r2SCAN+rVV10 gives the band of the C-N stretch of N bonded to C and Mo (mixed with the skeletal bend at C bonded to three C and N; Mo-N stretch of N bonded to C and Mo; one mode per cell) at the reacting site after the step O-H* + Mo(NtBu)2(NMe2)2 → O-Mo(NtBu)2(NMe2)* + HNMe2 on alpha-cristobalite SiO$_2$ (101) surface carrying 4.9 × 10¹⁴ single silanols/cm² (1.6 nm² surface cell) (remark: not checked against measurements; the product may have lower forms) a per-cell infrared absorption intensity for light polarized normal to the surface of 9.0 km/mol.
rev-vdW-DF2 gives the band of the Si-H stretch of SiH bonded to four Si (one mode per cell) at the reacting site after the step Si2H6(g) → Si2H5* + H* (at an adatom and the nearest rest atom (bare Si and bare Si)) on clean Si(111)-2×2 with adatoms (1.5 nm² surface cell) (remark: not checked against measurements; the product may have lower forms) a per-cell infrared absorption intensity for light polarized normal to the surface of 45 km/mol.